formula & system & method & remark & mixing energy relative to isostructural GeBiSbTe4 and GeBiSbSe4 sheets [meV/atom] \\
\hline
GeBiSbTe3Se & sheet & GGA-PBE & doubtful: the cell and its end members may not have kept one structure & 3.601 \\
GeBiSbTe2Se2 & sheet & GGA-PBEsol & doubtful: it includes the strain energy of another functional's geometry & 16.25 \\